Simulation summary

crystal; space group; system; functional; remark; result
(110)-oriented intermetallic Ru₂Pt₂NiAl₅ surface; P4mm, No. 99; 6.5 Å thick; DFT-PBE; -; E_surf 1.54 J m-2
(112̄0)-oriented Ga₂NP surface; P3m1, No. 156; 3.5 Å thick; PET-MAD-S 1.6 (machine-learned potential); -; E_surf 0.36 J m-2
ordered Sn₀.₅Si₀.₅O₂; I4₁/amd, No. 141; -; rigid-ion Morse (force field); -; V/N 10.7 Å3/atom
Lu₂PBi; R3̄m, No. 166; -; DFT-PBEsol; -; "D(E) averaged from about 0.2 eV below to about 0.2 eV above E_F 0.332 states/eV per atom; average v_F 5.535 10⁵ m/s"
ordered GaTe₀.₅Se₀.₅; R3m, No. 160; 2D form, N = 3 layers; PBE+D3(BJ); -; cleavage energy E_cl 0.34 J m-2
potassium indium sulfide (KInS₂); R3̄m, No. 166; (112̄0) face, 3.9 Å thick; PBE0@PBE; -; theoretical band gap 4.31 eV
(010)-oriented GeSi₂C₂Sn surface; Cm, No. 8; 5.2 Å thick; DFT-PBEsol; -; "avg. NN distance r_NN 1.982 Å; vertical distance between the film's topmost and bottommost nuclei 4.570 Å; minimum interatomic distance 1.780 Å"
ZrVS4; P-6m2; As substituting for S (next to 3 Zr), under +1% of biaxial strain in the (0001) plane, 1 in 16; PBE+D3(BJ); -; "D(E) averaged from about 0.4 eV below to about 0.4 eV above E_F 0.559 states/eV per atom; spin polarization near the Fermi level -13.66 %; total magnetization of the cell 3.258 μ_B; maximum local spin moment 0.706 μ_B"
HfMoC; P3m1; (11-20) surface, 4.7 Å film; RPBE; -; electron work function 3.26 eV
CaH₂GeO₄; I4̄2d, No. 122; -; PBEsol+D3(BJ); doubtful: it includes the strain energy of another functional's geometry; formation energy -1.96 eV atom⁻¹
titanium niobium boride (TiNbB₄); Immm, No. 71; -; DFT-PBEsol; -; "D(E) averaged from about 0.4 eV below to about 0.4 eV above E_F 0.241 states/eV per atom; free-carrier plasma energy averaged over all directions 6.648 eV; directionally averaged resistivity–mean free path product 8.918 10⁻¹⁶ Ω m²; E_mix (ref. TiB₂ and NbB₂, both P6/mmm) -16.50 meV/atom"
BiSbSe₃; R3m, No. 160; 2D form, N = 2 layers; PET-OMAD-S+D3(BJ) (machine-learned potential); -; cleavage energy E_cl 0.68 J m-2